First-principles data

Pnma Ca2Ge(011) on Pm-3m LaAlO3(110) was studied in r²SCAN+rVV10, where its ideal work of separation equals 1.09 J m-2, its shortest film–substrate distance equals 2.34 Å and its interface dipole equals -0.21 eV. Within r²SCAN+rVV10 with HSE06 band edges, monolayer PdS2 on Au(111) (remark: this method failed a lab check: a barrier's change between two contacts, against spectra) is found to have an n-type barrier height of 0.58 eV and a p-type barrier height of 1.657 eV. Within r²SCAN+rVV10 with HSE06 band edges, CdSnP₂ (110)/NdPdBi (110) (remark: 4f levels left out) is found to have a valence band offset E_v(film) − E_v(substrate) of -1.01 eV and a conduction band offset E_c(film) − E_c(substrate) of -0.02 eV. Within r²SCAN+rVV10 with HSE06 band edges, Ba₃P₄ (110)/CrN (100) is found to have a valence band offset E_v(film) − E_v(substrate) of 0.62 eV and a conduction band offset E_c(film) − E_c(substrate) of 0.07 eV. Within r²SCAN+rVV10, TiSi₂ (001) [Cmcm] on InSb (110) (remark: this method failed a lab check: work of separation) is found to have an ideal work of separation of 1.11 J m-2. Within r2SCAN, the 4H-SiC–Si₀.₇Al₀.₃O₁.₈₅ interface (remark: a learned potential made the glass) is found to have a density of the insulating layer of 2.286 g/cm3 and an optical permittivity of the dielectric of 2.199. Cu₂MgSiS₄ (110) on KBiS₂ (101̄1) was studied in r²SCAN+rVV10, where its ideal work of separation equals 0.39 J m-2, its shortest film–substrate distance equals 2.23 Å and its interface dipole equals 0.47 eV. Within r2SCAN, the LaPd₅/ZnO (0001̄) contact is found to have an interface energy of -1.05 J m-2. the RhZn–ZrO₂ interface was studied in r2SCAN (remark: a learned potential made the glass), where its vacuum work function of the electrode cleaved from the insulator equals 4.233 eV and its unrelaxed W_sep equals 1.228 J m-2. Within r²SCAN with HSE06 band edges, Lu3Si5 on 6H-SiC(000-1) (remark: this method failed its lab check) is found to have an n-type barrier height of 1.64 eV and a p-type barrier height of 1.27 eV. Zr₉S₂ (101) on tetragonal BaTiO₃ (210) was studied in r²SCAN+rVV10 (remark: this method failed a lab check: work of separation), where its ideal work of separation equals 2.58 J m-2. the crystalline Hf₃TaN₄–Al₂O₃ interface was studied in r2SCAN (remark: a learned potential made the glass), where its vacuum work function of the electrode cleaved from the insulator equals 4.259 eV and its unrelaxed W_sep equals 1.065 J m-2.